DFT results

band alignment in G0W0 (on r2SCAN's bands) predicts that scheelite-type sodium pertechnetate (101) in I4$_1$/a (remark: about 1.1 eV less on a face of like energy) has a CBM energy above the H⁺/H₂ redox level at pH 7 (G₀W₀) of 0.94 eV and a limiting overpotential available for splitting neutral water at the most stable facet from one-shot GW of 0.94 eV.
DFT-r2SCAN predicts that Co1 K2 O4 in Pnma has a mean atomic volume of 16 Å^3/atom.
r2SCAN+rVV10 predicts that Cl1 O2 Sb1 Sr1 in Cmcm has a K$_0$ of 59 GPa.
r2SCAN+rVV10 predicts that the (101) surface of lithium tetrabromopalladate(II) (Li$_2$PdBr$_4$) in Cmce has a surface energy of 0.3 J/m2.
DFT-r2SCAN predicts that Fe2 Ge7 Y3 in C2/m has a maximum magnetic moment on an individual atom of 1.42 μB, a saturation magnetic polarisation J$_s$ of 0.00 T, a modulus of the electron spin polarization P(E$_F$) of 0.00 % and a FM stabilisation energy against the most favourable competing order of -22 meV per magnetic atom.
r2SCAN+U gives Li6 Mn15 O32 in C2/m an E$_{form}$ of -2.0 eV atom⁻¹.
DFT-r2SCAN gives Te4 Tl1 Y1 (001) in P4/nbm an ionization energy of 3.4 eV.
DFT (LDA) predicts that C15 TaV2 in Fd-3m has a calculated band gap E$_g$ of 0.0 eV. When it is measured, the band gap is 0 eV (C-15, a metal, no gap).